PdNiAu2 (space group P4/mmm), (110) surface, 8.3 Å film | RPBE | spin polarisation near the Fermi level: -73.45 % | largest spin moment on one atom: 0.716 μB
trigonal Fe3SSe2 (space group P3m1), isolated sheet, 1 ML | PBE+D3(BJ) (remark: doubtful: differences from other cells or methods may come from unequal k-meshes, smearings or other settings) | spin polarisation near the Fermi level: -7.40 %
B2 TiCo(110) surface, 8.4 Å slab | GGA-PBE | spin polarisation near the Fermi level: 23.83 %
cubic Fe2MnSi (space group Fm-3m) | GGA-PBEsol | spin polarisation near the Fermi level: 84.13 % | largest spin moment on one atom: 2.429 μB
FeNi3, slab cut parallel to the (111) plane, thickness ~10 Å, Pd replacing the outermost Ni atoms | LDA (VWN) (remark: doubtful) | spin polarisation near the Fermi level: -52.74 %
L12 GaFe3(111) surface, 6.3 Å slab | GGA-PBE (remark: doubtful) | spin polarisation near the Fermi level: -63.86 %
tetragonal NbTiO4 (space group I-4m2), Hf_Ti center, 1 out of 5 | AM05 (remark: doubtful: the smearing may have much effect on the result) | spin polarisation near the Fermi level: 30.34 % | net spin moment of the cell: 2.004 μB | largest spin moment on one atom: 0.334 μB
CrNbO4 (space group I-4m2), N substituting for O (next to 1 Cr and 2 Nb), 25% N | r²SCAN | spin polarisation near the Fermi level: 99.98 % | net spin moment of the cell: 2 μB | largest spin moment on one atom: 2.209 μB
orthorhombic Co6MoTa (space group Amm2) | GGA-PBE | spin polarisation near the Fermi level: -8.07 % | largest spin moment on one atom: 0.393 μB
MnPTe3, isolated sheet | GGA-PBE | spin polarisation near the Fermi level: 29.11 % | largest spin moment on one atom: 3.800 μB
CeAgSb2 (space group P4/nmm), (100) surface, 4.4 Å film | GGA-PBEsol (remark: doubtful) | spin polarisation near the Fermi level: 81.41 %
Ni (space group Fm-3m), (001) surface, 10.6 Å film | DFT-LDA | spin polarisation near the Fermi level: -82.14 % | largest spin moment on one atom: 0.709 μB